According to r2SCAN, Ta2Mn3Fe (Cmcm, orthorhombic) has a maximum atomic magnetic moment μ_max of 2.25 μ_B, a saturation magnetic polarisation Js of 0.25 T, an absolute spin polarisation at the Fermi level of 30 % and a lowest energy among non-FM spin configurations, referenced to FM of -36 meV per magnetic atom.
According to HSE06 fit to orders, Ba4Mo2ReO12 (R-3m, rhombohedral) (transition: Néel) has a Curie-Weiss temperature from HSE06 energy mapping of -464 K.
At the r2SCAN+rVV10 level, Ti2SnO6 (P-421m, tetragonal) shows an average volume per atom of 10.9 A^3/atom.
At the r2SCAN level, PtTi4N3 (P-6m2, hexagonal) shows a calculated density of 8.01 g/cm³, an E_coh per atom of 6.47 eV atom⁻¹ and a N(EF) of 0.472 per eV per atom.